First-principles data

crystal & symmetry & case & functional & remark & result \\
\hline
perovskite SrTiO3 & - & (001) film clamped to the lattice of SrMoO3, space group Ima2, pseudocubic axes a ≤ b, single domain at 0 K and fixed strain & DFT (PBEsol) & the same calculation in r2SCAN+rVV10 missed its lab check; the cell is polar, so this may be a frozen ferroelectric's response; omits the quantum motion that keeps real SrTiO3 non-polar & avg. static dielectric constant κ 104; out-of-plane static κ 145; static relative permittivity along the a axis 83.6; static relative permittivity along the b axis 83.6; static relative permittivity along the c axis 145 \\
Si(100)-(2×1), with one H on each dimer atom & - & reaction Si-H* + HfCp(OMe)3 → Si-OMe* + HfH(C5H5)(OMe)2 (HfCp(OMe)3 = (cyclopentadienyl)trimethoxohafnium), 1.18 nm² cell & ωB97M-V//r2SCAN+rVV10 & not checked against measurements & adsorbed-product state energy with respect to the isolated reactants -0.29 eV; overall energy change of reaction from isolated reactants to isolated products 0.59 eV; by-product desorption energy 0.87 eV \\
cubic Al & Fm3̄m & free-standing (111) nanofilm (thickness 0.23 nm), 1 ML, T = 300 K, I ∥ [12̄1] & PBEsol on rescaled r2SCAN geometries & not checked against measurements & ballistic Landauer conductance per width 6.56 G₀/nm; conductance per unit cross-section in the ballistic limit 2.19 ×10¹⁵ S/m²; ballistic conductance per unit area relative to bulk 1.46; bulk-normalized conductivity (CRTA, same τ as bulk) 1.33 \\
SiO₂(101) (α-cristobalite, single SiOH: 4.9 nm⁻²) & - & N atom (in C5H15N2Si; bonded to 2 C and Si) of the adsorbed product of the step O-H* + SiMe2(NMe2)2 → O-SiMe(NMe2)2* + CH4, coverage = 0.61/nm2 & PBEsol ΔSCF on r2SCAN+rVV10 geometries & its lab check passed, but had no case like this; the product may have lower forms & BE(N 1s) relative to E_vac of the surface prior to adsorption (single-line experimental calibration) 404.11 eV \\